Simulation summary

dissociative ionization of gaseous BaI2 into BaI + I⁺ + 2 e⁻ by electron impact
functional: B2GP-PLYP-D3(BJ)//ωB97X-D3(BJ)
remark: not checked against measurements
thermodynamic threshold energy at 0 K: 13.92 eV

gas-phase dissociative electron attachment e⁻ + Ag(MeCp) → Ag + MeCp⁻
functional: r2SCAN-D4//ωB97X-D3(BJ)
remark: not checked against measurements
thermodynamic threshold energy at 0 K: -0.13 eV

negative-ion formation pathway In(OH) + e⁻ → OH⁻ + In in the gas phase
functional: PBE0-D3(BJ)//ωB97X-D3(BJ)
remark: not checked against measurements
thermodynamic threshold energy at 0 K: 2.30 eV

the gas-phase dissociative ionization e⁻ + FeCpCl → FeCl + Cp⁺ + 2 e⁻
functional: PBE0-D3(BJ)//ωB97X-D3(BJ)
remark: not checked against measurements; a ground state's spin is unsure
thermodynamic threshold energy at 0 K: 11.97 eV

the gas-phase dissociative ionization e⁻ + NEtMe2 → CH3N(CH2)CH2CH3⁺ + H + 2 e⁻, parent molecule: ethyldimethylamine
functional: r2SCAN-D4//ωB97X-D3(BJ)
thermodynamic threshold energy at 0 K: 9.22 eV

formation of the AlHCl⁺/H⁻ ion pair in electron collisions with free AlH2Cl molecules
functional: ωB97M-V//ωB97X-D3(BJ)
remark: not checked against measurements
thermodynamic threshold energy at 0 K: 10.16 eV

reaction Ni(CO)3(N2)(g) + e⁻ → Ni(CO)3(g) + N2⁺(g) + 2e⁻
functional: PBE0-D3(BJ)//ωB97X-D3(BJ)
remark: not checked against measurements
thermodynamic threshold energy at 0 K: 16.01 eV

TiF2⁻ formation by electron attachment to gas-phase TiF2Cl with loss of a neutral chlorine atom
functional: PBE0-D3(BJ)//ωB97X-D3(BJ)
remark: not checked against measurements
thermodynamic threshold energy at 0 K: 3.91 eV

gas-phase dissociative electron attachment e⁻ + 4-CF3C6H4NH2 → C7H4F3⁻ (SMILES FC(F)(F)c1cc[c]cc1) + NH2, parent molecule: 4-(trifluoromethyl)aniline
functional: B2GP-PLYP-D3(BJ)//ωB97X-D3(BJ)
remark: not checked against measurements
thermodynamic threshold energy at 0 K: 2.95 eV

dissociative electron attachment to gas-phase SbHF yielding H⁻ and SbF
functional: PBE0-D3(BJ)//ωB97X-D3(BJ)
remark: not checked against measurements
thermodynamic threshold energy at 0 K: 1.91 eV

gas-phase dissociative ionization e⁻ + PO(OMe)2 → PO(OMe)⁺ + OCH3 + 2 e⁻
functional: r2SCAN-D4//ωB97X-D3(BJ)
remark: not checked against measurements
thermodynamic threshold energy at 0 K: 12.12 eV

formation of the MoO2I⁺/Cl⁻ ion pair in electron collisions with free MoO2ClI molecules
functional: B2GP-PLYP-D3(BJ)//ωB97X-D3(BJ)
remark: not checked against measurements
thermodynamic threshold energy at 0 K: 9.54 eV